First-principles data

Q: What does harmonic transition-state theory on rev-vdW-DF2 give for the dissociation of adsorbed CH3CH(CH3)OH into CH3CH(CH2)OH* and H* on Ru(0001) bearing 1.3 2,3-dimethyl-1,3-butadiene per nm² (1.59 nm² cell, dmbd: 2,3-dimethylbutadiene) (remark: this method missed its lab check on clean surfaces' barriers; may be too fast, as any rise to the separated fragments isn't counted)?
A: The log10 of the rate constant of the forward reaction in s⁻¹ at 200 °C is 5.5, the log10 of the rate constant of the forward reaction in s⁻¹ at 300 °C is 6.7 and the log10 of the rate constant of the forward reaction in s⁻¹ at 400 °C is 7.5.

Task: estimate the harmonic transition-state theory on optB88-vdW//rev-vdW-DF2 result for the reaction Ir(CH2CH)(C2H4)(acac)* → Ir(CH2CH)(acac)* + C2H4* on Ir(100) (acac: acetylacetonate) (remark: the same calculation in rev-vdW-DF2 missed its lab check on barriers; DFT didn't follow the whole path).
Answer: log10 of the rate constant of the forward reaction in s⁻¹ at 200 °C 7.3, log10 of the rate constant of the forward reaction in s⁻¹ at 300 °C 8.3, log10 of the rate constant of the forward reaction in s⁻¹ at 400 °C 9.0 and log10(k_rev/s⁻¹) at 300 °C, per site at unit coverages 7.5

Task: estimate the harmonic transition-state theory on rev-vdW-DF2 result for the elementary step MoO(OH)* + H* → MoO* + H2O* on hexagonal MoSi2(10-11) with Si termination (remark: this method missed its lab check on barriers; the saddle is only one stage's, and another may be higher; the barrier may be far too high, as the path may not begin at the reactant's lowest pose; DFT didn't follow the whole path).
Answer: log10 of the site-normalized forward rate constant in s⁻¹ at unit coverages, 200 °C -7.1, log10 of the site-normalized forward rate constant in s⁻¹ at unit coverages, 300 °C -3.5, log10 of the site-normalized forward rate constant in s⁻¹ at unit coverages, 400 °C -0.9 and log10(k_rev/s⁻¹) at 300 °C, per site at unit coverages 9.0

Task: estimate the harmonic transition-state theory on RPBE//rev-vdW-DF2 result for Al(C2H5)3* → Al(C2H5)2* + C2H5* over NiAl(110) terminated by Al and Ni, acac precoverage 1.2 nm⁻² (1.64 nm² cell, acac: acetylacetonate) (remark: may be too fast, as any rise to the separated fragments isn't counted; the reactant is unbound in this method, so this means little).
Answer: log10 of the rate constant of the forward reaction in s⁻¹ at 200 °C 9.9, log10 of the rate constant of the forward reaction in s⁻¹ at 300 °C 10.4 and log10 of the rate constant of the forward reaction in s⁻¹ at 400 °C 10.7

Task: estimate the harmonic transition-state theory on RPBE//rev-vdW-DF2 result for the reaction Al(N(CH3)2)2(iPr-amd)* → Al(N(CH3)2)2* + iPr-amd* on Al/Cu-terminated θ-CuAl2(101) (iPr-amd: N,N'-diisopropylacetamidinate) (remark: the surface itself rearranges; DFT didn't follow the whole path; the reactant is unbound in this method, so this means little).
Answer: log10 of the rate constant of the forward reaction in s⁻¹ at 200 °C -4.0, log10 of the rate constant of the forward reaction in s⁻¹ at 300 °C -1.2 and log10 of the rate constant of the forward reaction in s⁻¹ at 400 °C 0.8

Q: What does harmonic transition-state theory on RPBE//rev-vdW-DF2 give for the elementary step Rh(acac)(CO)2* → Rh(acac)(CO)* + CO* on the rhodium (211) surface predosed with 7.9 O per nm² (1.78 nm² cell, acac: acetylacetonate) (remark: the surface itself rearranges; may be too fast, as any rise to the separated fragments isn't counted; the reactant is unbound in this method, so this means little)?
A: The log10 of the rate constant of the forward reaction in s⁻¹ at 200 °C is -9.7, the log10 of the rate constant of the forward reaction in s⁻¹ at 300 °C is -5.9 and the log10 of the rate constant of the forward reaction in s⁻¹ at 400 °C is -3.3.

Task: estimate the harmonic transition-state theory on rev-vdW-DF2 result for I atom transfer from adsorbed SiI3N(CH3)2 to the Si-terminated Mo5Si3(110) surface, leaving SiI2N(CH3)2* (remark: this method missed its lab check on barriers; no saddle was found on the path).
Answer: log10 of the rate constant of the forward reaction in s⁻¹ at 200 °C 12.9, log10 of the rate constant of the forward reaction in s⁻¹ at 300 °C 13.1, log10 of the rate constant of the forward reaction in s⁻¹ at 400 °C 13.1, log10(k_rev/s⁻¹) at 300 °C, per site at unit coverages -2.4 and log10 of the fraction of gas-phase collisions with the surface that lead to reaction at 300 °C 0.0

Task: estimate the harmonic transition-state theory on RPBE//rev-vdW-DF2 result for the elementary step MoP(PF3)4* → Mo(PF3)4* + P* on β-Mo2N(001) (Mo/N termination) (remark: a pose with a barely broken bond is lower; only an estimate, as no saddle converged).
Answer: log10 of the rate constant of the forward reaction in s⁻¹ at 200 °C 10.2, log10 of the rate constant of the forward reaction in s⁻¹ at 300 °C 10.6 and log10 of the rate constant of the forward reaction in s⁻¹ at 400 °C 10.9

Q: What does harmonic transition-state theory on RPBE//rev-vdW-DF2 give for the reaction Ti(CH3)Cl3* + SiCl3* → Ti(CH3)Cl2* + SiCl4* on Si/Ti-terminated Ti5Si3(0001) (remark: the program warned about an electronic state; the path may rise further; only an estimate, as no saddle converged)?
A: The log10 of the site-normalized forward rate constant in s⁻¹ at unit coverages, 200 °C is -19.4, the log10 of the site-normalized forward rate constant in s⁻¹ at unit coverages, 300 °C is -13.4, the log10 of the site-normalized forward rate constant in s⁻¹ at unit coverages, 400 °C is -9.2 and the log10(k_rev/s⁻¹) at 300 °C, per site at unit coverages is -9.6.

Task: estimate the harmonic transition-state theory on r2SCAN+rVV10//rev-vdW-DF2 result for MoCl4* → MoCl3* + Cl* on Mo(321) already carrying 7.2 × 10¹⁴ CO/cm² (lateral cell area: 1.11 nm²) (remark: the same calculation in rev-vdW-DF2 missed its lab check on clean surfaces' barriers; the layer rearranges into a higher form than its reference, and a lower one may exist; only an estimate, as no saddle converged; may be too fast, as any rise to the separated fragments isn't counted; further bonds break past the saddle).
Answer: log10 of the rate constant of the forward reaction in s⁻¹ at 200 °C 4.3, log10 of the rate constant of the forward reaction in s⁻¹ at 300 °C 5.8, log10 of the rate constant of the forward reaction in s⁻¹ at 400 °C 6.8 and log10(sr) at 300 °C, with sr the reactive sticking coefficient without blocking by the layer 0.0

Task: estimate the harmonic transition-state theory on r2SCAN+rVV10//rev-vdW-DF2 result for the decomposition of surface-bound CH3N(CH)CH2 to surface-bound CH3NCH2 and CH on aluminum-terminated Ni2Al3(10-11) (remark: the same calculation in rev-vdW-DF2 missed its lab check on barriers).
Answer: log10 of the rate constant of the forward reaction in s⁻¹ at 200 °C 2.1, log10 of the rate constant of the forward reaction in s⁻¹ at 300 °C 4.2, log10 of the rate constant of the forward reaction in s⁻¹ at 400 °C 5.6 and log10(k_rev/s⁻¹) at 300 °C, per site at unit coverages -10.6

Task: estimate the harmonic transition-state theory on r2SCAN+rVV10//rev-vdW-DF2 result for the elementary step SiH2I2* → SiH2I* + I* on the Co/Si-terminated CoSi(100) surface precovered by 0.6 iPr-dad nm⁻² (1.56 nm² cell, iPr-dad: 1,4-diisopropyl-1,4-diazabutadiene) (remark: the same calculation in rev-vdW-DF2 missed its lab check on clean surfaces' barriers; an adsorbed state may be short-lived; it may split as it lands; the slab's lower magnetic state isn't used).
Answer: log10 of the rate constant of the forward reaction in s⁻¹ at 200 °C 11.8, log10 of the rate constant of the forward reaction in s⁻¹ at 300 °C 12.0 and log10 of the rate constant of the forward reaction in s⁻¹ at 400 °C 12.2

Task: estimate the harmonic transition-state theory on r2SCAN+rVV10//rev-vdW-DF2 result for the reaction SiH3N(CH3)2* → N(CH3)2* + SiH3* on Si-terminated CoSi2(111) precovered with 1.8 PF3 per nm² (1.12 nm² cell) (remark: the same calculation in rev-vdW-DF2 missed its lab check on clean surfaces' barriers; a lower path may have been missed; may be too fast, as any rise to the separated fragments isn't counted).
Answer: log10 of the rate constant of the forward reaction in s⁻¹ at 200 °C 8.7, log10 of the rate constant of the forward reaction in s⁻¹ at 300 °C 9.3 and log10 of the rate constant of the forward reaction in s⁻¹ at 400 °C 9.7

Q: What does harmonic transition-state theory on r2SCAN+rVV10//rev-vdW-DF2 give for the reaction AlI3* → AlI2* + I* on Al/Rh-terminated RhAl(110) precovered with 4.9 I per nm² (lateral cell area: 1.01 nm²) (remark: the same calculation in rev-vdW-DF2 missed its lab check on clean surfaces' barriers; an adsorbed state may be short-lived; the barrier may be too high, as the path starts above the reactants' lowest state; no saddle, and the path may rise further; may be too fast, as any rise to the separated fragments isn't counted)?
A: The log10 of the rate constant of the forward reaction in s⁻¹ at 200 °C is 9.5, the log10 of the rate constant of the forward reaction in s⁻¹ at 300 °C is 10.0 and the log10 of the rate constant of the forward reaction in s⁻¹ at 400 °C is 10.4.

Task: estimate the harmonic transition-state theory on RPBE//rev-vdW-DF2 result for the AlCl2–Cl bond-breaking step AlCl3* → AlCl2* + Cl* on Al-terminated Al3Ta(110) with 3.6 N(CH3)2 nm⁻² preadsorbed (lateral cell area: 1.4 nm²) (remark: no saddle, and the path may rise further; may be too fast, as any rise to the separated fragments isn't counted).
Answer: log10 of the rate constant of the forward reaction in s⁻¹ at 200 °C 2.4, log10 of the rate constant of the forward reaction in s⁻¹ at 300 °C 4.1, log10 of the rate constant of the forward reaction in s⁻¹ at 400 °C 5.4 and log10(sr) at 300 °C, with sr the reactive sticking coefficient without blocking by the layer -13.5

Q: What does harmonic transition-state theory on RPBE//rev-vdW-DF2 give for the reaction CH2CH* → CH2C* + H* on Si-terminated HfSi(210) (axes b < c < a)?
A: The log10 of the rate constant of the forward reaction in s⁻¹ at 200 °C is 4.8, the log10 of the rate constant of the forward reaction in s⁻¹ at 300 °C is 6.3, the log10 of the rate constant of the forward reaction in s⁻¹ at 400 °C is 7.4 and the log10(k_rev/s⁻¹) at 300 °C, per site at unit coverages is 7.8.

Task: estimate the harmonic transition-state theory on optB88-vdW//rev-vdW-DF2 result for AlI3* → AlI2* + I* on Al-terminated Al3Ti(110) with 17.1 Al/nm² preadsorbed (lateral cell area: 1.4 nm²) (remark: the same calculation in rev-vdW-DF2 missed its lab check on clean surfaces' barriers; the surface itself rearranges; may be too fast, as any rise to the separated fragments isn't counted).
Answer: log10 of the rate constant of the forward reaction in s⁻¹ at 200 °C 11.6, log10 of the rate constant of the forward reaction in s⁻¹ at 300 °C 11.7 and log10 of the rate constant of the forward reaction in s⁻¹ at 400 °C 11.9

Q: What does harmonic transition-state theory on RPBE//rev-vdW-DF2 give for SiCl3* dissociation to SiCl2* + Cl* on the (100) face of Ni-terminated δ-Ni2Si, axes chosen so that b < a < c, carrying 13.4 Si per nm² (lateral cell area: 1.05 nm²) (remark: the surface itself rearranges; the barrier may be too high, as the path starts above the reactants' lowest state; the saddle has no imaginary mode on a rigid slab)?
A: The log10 of the rate constant of the forward reaction in s⁻¹ at 200 °C is 3.7, the log10 of the rate constant of the forward reaction in s⁻¹ at 300 °C is 5.2 and the log10 of the rate constant of the forward reaction in s⁻¹ at 400 °C is 6.2.

Q: What does harmonic transition-state theory on rev-vdW-DF2 give for SiF(CH3)2(a) → SiFCH3(a) + CH3(a) on the platinum (111) surface (remark: this method missed its lab check on barriers)?
A: The log10 of the rate constant of the forward reaction in s⁻¹ at 200 °C is 7.9, the log10 of the rate constant of the forward reaction in s⁻¹ at 300 °C is 8.6, the log10 of the rate constant of the forward reaction in s⁻¹ at 400 °C is 9.1 and the log10(k_rev/s⁻¹) at 300 °C, per site at unit coverages is 3.3.

Q: What does harmonic transition-state theory on RPBE//rev-vdW-DF2 give for the reaction CH3CHCHC* → CH2CHCHC* + H* on Al/Cu-terminated η2-CuAl(001) (axes b < c < a)?
A: The log10 of the rate constant of the forward reaction in s⁻¹ at 200 °C is 2.9, the log10 of the rate constant of the forward reaction in s⁻¹ at 300 °C is 4.6, the log10 of the rate constant of the forward reaction in s⁻¹ at 400 °C is 5.9 and the log10(k_rev/s⁻¹) at 300 °C, per site at unit coverages is 3.9.

Task: estimate the harmonic transition-state theory on optB88-vdW//rev-vdW-DF2 result for the MoO2* → MoO* + O* elementary reaction on Si-terminated Mo3Si ((110) facet) with an O precoverage of 11.8 per nm² (lateral cell area: 1.35 nm²) (remark: the same calculation in rev-vdW-DF2 missed its lab check on clean surfaces' barriers; the surface itself rearranges; the layer rearranges into a higher form than its reference, and a lower one may exist; the layer has a lower arrangement that the search missed).
Answer: log10 of the rate constant of the forward reaction in s⁻¹ at 200 °C -1.1, log10 of the rate constant of the forward reaction in s⁻¹ at 300 °C 1.4 and log10 of the rate constant of the forward reaction in s⁻¹ at 400 °C 3.1

Task: estimate the harmonic transition-state theory on rev-vdW-DF2 result for the SiCl4* → SiCl3* + Cl* elementary reaction on Si-terminated IrSi ((011) facet, axes b < a < c) with an Si precoverage of 7.6 per nm² (lateral cell area: 1.57 nm²) (remark: this method missed its lab check on clean surfaces' barriers; the saddle is mainly another motion than the bond's breaking; may be too fast, as any rise to the separated fragments isn't counted).
Answer: log10 of the rate constant of the forward reaction in s⁻¹ at 200 °C 8.1, log10 of the rate constant of the forward reaction in s⁻¹ at 300 °C 8.8, log10 of the rate constant of the forward reaction in s⁻¹ at 400 °C 9.3 and log10 of the fraction of gas-phase collisions with the surface that lead to reaction at 300 °C -3.6

Task: estimate the harmonic transition-state theory on r2SCAN+rVV10//rev-vdW-DF2 result for *SiH4 + *Br → *SiH3 + *HBr on ScSi(010) (Sc/Si-terminated, cell axes c < a < b) (remark: the same calculation in rev-vdW-DF2 missed its lab check on barriers).
Answer: log10 of the site-normalized forward rate constant in s⁻¹ at unit coverages, 200 °C -13.8, log10 of the site-normalized forward rate constant in s⁻¹ at unit coverages, 300 °C -9.1, log10 of the site-normalized forward rate constant in s⁻¹ at unit coverages, 400 °C -5.8 and log10(k_rev/s⁻¹) at 300 °C, per site at unit coverages 12.2

Task: estimate the harmonic transition-state theory on r2SCAN+rVV10//rev-vdW-DF2 result for the elementary step CHCC* → CCC* + H* on D0₂₃-type ZrAl3(110) with Al termination (remark: the same calculation in rev-vdW-DF2 missed its lab check on barriers).
Answer: log10 of the rate constant of the forward reaction in s⁻¹ at 200 °C 2.3, log10 of the rate constant of the forward reaction in s⁻¹ at 300 °C 4.2, log10 of the rate constant of the forward reaction in s⁻¹ at 400 °C 5.6 and log10(k_rev/s⁻¹) at 300 °C, per site at unit coverages 0.9

Task: estimate the harmonic transition-state theory on optB88-vdW//rev-vdW-DF2 result for the reaction Ti(CH3CH(CH3)O)4* → Ti(CH3CH(CH3)O)3* + CH3CH(CH3)O* on Si-terminated C54-TiSi2(111) precovered with 7.7 Cl per nm² (1.82 nm² cell) (remark: the same calculation in rev-vdW-DF2 missed its lab check on clean surfaces' barriers; the surface itself rearranges; an adsorbed state may be short-lived; the layer rearranges into a higher form than its reference, and a lower one may exist; may include a further rebuilding of the surface; may be too fast, as any rise to the separated fragments isn't counted).
Answer: log10 of the rate constant of the forward reaction in s⁻¹ at 200 °C -1.8, log10 of the rate constant of the forward reaction in s⁻¹ at 300 °C -0.2 and log10 of the rate constant of the forward reaction in s⁻¹ at 400 °C 0.9

Q: What does harmonic transition-state theory on rev-vdW-DF2 give for the SiH4* + Cl* → SiH3* + HCl* step on Si-terminated NiSi2(111) bearing a Cl precoverage of 9.5 atoms per nm² (lateral cell area: 1.15 nm²) (remark: this method missed its lab check on clean surfaces' barriers; the surface itself rearranges; the barrier may be too high, as the path starts above the reactants' lowest state; the layer rearranges into a higher form than its reference, and a lower one may exist)?
A: The log10 of the site-normalized forward rate constant in s⁻¹ at unit coverages, 200 °C is -20.2, the log10 of the site-normalized forward rate constant in s⁻¹ at unit coverages, 300 °C is -14.9 and the log10 of the site-normalized forward rate constant in s⁻¹ at unit coverages, 400 °C is -11.2.

Task: estimate the harmonic transition-state theory on optB88-vdW//rev-vdW-DF2 result for CH2C(O)CHCC(a) → CHC(O)CHCC(a) + H(a) on RuAl(110)-Al/Ru (remark: the same calculation in rev-vdW-DF2 missed its lab check on barriers).
Answer: log10 of the rate constant of the forward reaction in s⁻¹ at 200 °C 5.1, log10 of the rate constant of the forward reaction in s⁻¹ at 300 °C 6.5, log10 of the rate constant of the forward reaction in s⁻¹ at 400 °C 7.5 and log10(k_rev/s⁻¹) at 300 °C, per site at unit coverages 7.0

Q: What does harmonic transition-state theory on r2SCAN+rVV10//rev-vdW-DF2 give for the SiCl3–H bond-breaking step SiHCl3* → SiCl3* + H* on Si-terminated NbSi2(10-12) with 7.8 CH3 nm⁻² preadsorbed (lateral cell area: 1.53 nm²) (remark: the same calculation in rev-vdW-DF2 missed its lab check on clean surfaces' barriers; the surface itself rearranges; the layer rearranges into a higher form than its reference, and a lower one may exist; may include a further rebuilding of the surface; the saddle is mainly another motion than the bond's breaking; may be too fast, as any rise to the separated fragments isn't counted)?
A: The log10 of the rate constant of the forward reaction in s⁻¹ at 200 °C is -1.1, the log10 of the rate constant of the forward reaction in s⁻¹ at 300 °C is 1.2, the log10 of the rate constant of the forward reaction in s⁻¹ at 400 °C is 2.7 and the log10(sr) at 300 °C, with sr the reactive sticking coefficient without blocking by the layer is -12.4.

Task: estimate the harmonic transition-state theory on r2SCAN+rVV10//rev-vdW-DF2 result for the reaction RuF5* → RuF4* + F* on Ru/Si-terminated CsCl-type RuSi(110) precovered with 16.5 Ru per nm² (0.97 nm² cell) (remark: the same calculation in rev-vdW-DF2 missed its lab check on clean surfaces' barriers; the program warned about an electronic state; it may split as it lands; may be too fast, as any rise to the separated fragments isn't counted).
Answer: log10 of the rate constant of the forward reaction in s⁻¹ at 200 °C 9.4, log10 of the rate constant of the forward reaction in s⁻¹ at 300 °C 10.1 and log10 of the rate constant of the forward reaction in s⁻¹ at 400 °C 10.7

Q: What does harmonic transition-state theory on optB88-vdW//rev-vdW-DF2 give for the reaction Ni(iPr-amd)2* → Ni(CH3CH(CH3)NC(CH2)NCH(CH3)CH3)(iPr-amd)* + H* on Ni/Si-terminated NiSi(111) precovered with 3.9 CH3 per nm² (1.54 nm² cell, iPr-amd: N,N'-diisopropylacetamidinate) (remark: the same calculation in rev-vdW-DF2 missed its lab check on clean surfaces' barriers; an adsorbed state may be short-lived; the surface itself rearranges; the layer rearranges into a higher form than its reference, and a lower one may exist; may be too fast, as any rise to the separated fragments isn't counted)?
A: The log10 of the rate constant of the forward reaction in s⁻¹ at 200 °C is -8.4, the log10 of the rate constant of the forward reaction in s⁻¹ at 300 °C is -5.6 and the log10 of the rate constant of the forward reaction in s⁻¹ at 400 °C is -3.7.

Q: What does harmonic transition-state theory on rev-vdW-DF2 give for the reaction Al(C2H5)3* → Al(C2H5)2* + C2H5* on Al/Sc-terminated Al3Sc(111) precovered with 5.2 C2H5 per nm² (lateral cell area: 1.16 nm²) (remark: this method missed its lab check on clean surfaces' barriers; the layer rearranges into a higher form than its reference, and a lower one may exist; may be too fast, as any rise to the separated fragments isn't counted)?
A: The log10 of the rate constant of the forward reaction in s⁻¹ at 200 °C is -12.0, the log10 of the rate constant of the forward reaction in s⁻¹ at 300 °C is -8.2, the log10 of the rate constant of the forward reaction in s⁻¹ at 400 °C is -5.6 and the log10(sr) at 300 °C, with sr the reactive sticking coefficient without blocking by the layer is -20.6.

Q: What does harmonic transition-state theory on r2SCAN+rVV10//rev-vdW-DF2 give for the reaction WOCl4* → WOCl3* + Cl* on Si-terminated tetragonal WSi2(112) precovered with 5.6 I per nm² (1.24 nm² cell) (remark: the same calculation in rev-vdW-DF2 missed its lab check on clean surfaces' barriers; the surface itself rearranges; the layer rearranges into a higher form than its reference, and a lower one may exist; the layer has a lower arrangement that the search missed; the barrier may be too high, as the path starts above the reactants' lowest state; the saddle has no imaginary mode on a rigid slab; may include a further rebuilding of the surface; may be too fast, as any rise to the separated fragments isn't counted)?
A: The log10 of the rate constant of the forward reaction in s⁻¹ at 200 °C is 4.4, the log10 of the rate constant of the forward reaction in s⁻¹ at 300 °C is 5.8 and the log10 of the rate constant of the forward reaction in s⁻¹ at 400 °C is 6.7.